Computed values

Compound; Space group; Theory; V/N [Å³ per atom]
ordered PbS₀.₂₅Se₀.₅Te₀.₂₅; Pmm2; PBEsol; 29.1
Ga₂NAs; R3m; PBE; 17.4